DFT results

Q: What does r2SCAN give for tetragonal AgO?
A: The zz component of the O electric-field-gradient tensor in its principal axis system is -9.88 ×10²¹ V/m², the EFG asymmetry (O) is 0.43, the unsigned quadrupole coupling constant (QCC) of O is 6.11 MHz and the highest O NQR frequency is 1.77 MHz.

Q: What does r2SCAN give for monoclinic CuRhTi [C2/c, #15]?
A: The zz component of the Cu electric-field-gradient tensor in its principal axis system is 2.68 ×10²¹ V/m², the EFG asymmetry (Cu) is 0.73, the unsigned quadrupole coupling constant (QCC) of Cu is 14.3 MHz and the highest Cu NQR frequency is 7.74 MHz.